Simulation summary

DFT-r2SCAN predicts that Ca3Sc2Sn3 (P63/mcm) has a maximum magnetic moment on an individual atom of 0.01 μ_B, a μ_0M_s of 0.01 T and an absolute value of the spin polarization at EF of 13 %.